Simulation summary

Calculations on a (1 1 2) slab of LaInSe (space group P4/nmm, tetragonal) with r2SCAN+rVV10 yield an E$_{vac}$ − E$_F$ of 3.06 eV.
Calculations on Ga2S3 (space group Imm2) with r²SCAN yield a density of 3.56 g/cm^3 and an energy above the convex hull of competing phases of -29 meV atom⁻¹. When Ga2S3 (monoclinic, Cc) is measured, the density is 3.7 g/cm³ (298 K).
Calculations on TiBeP (space group P63/mmc) with r²SCAN yield a computed E$_g$ of 0.00 eV.
Calculations on O as a dilute alloying solute in CaY$_4$N$_4$ (space group R3m, rhombohedral) with r²SCAN yield a solution energy of O on the N site of -7.42 eV, a heat of solution of oxygen on the nitrogen sublattice at the solubility limit of -0.48 eV and a relaxation volume of O on the N site of -4.2 Å³.
With r²SCAN, we obtain for Hg2InNbO6 (space group R-3) a shear elastic modulus of 68 GPa and a modulus of elasticity of 182 GPa.
With r²SCAN, we obtain for the (101) surface of La2HfRuO6 (space group P21/c) (remark: may be polar) a surface energy σ of 1.55 J m-2.
Calculations on a (1 1 4) slab of YPd$_5$Hg$_2$ (space group I4/mmm, tetragonal) with LDA yield an E$_{vac}$ − E$_F$ of 4.66 eV.
With r²SCAN, we obtain for CuVO$_3$ (space group C2/m, monoclinic) a magnetic moment of 0.00 μB/atom.